Computed values

compound, symmetry, case, theory, DOS within ~0.4 eV of E_F [states/eV per atom], E − E_FM (reference started ferromagnetic) [meV per Fe atom]
intermetallic LaFe₄Al₈, #139, non-spin-polarized, DFT (PBEsol), 0.993, 180.4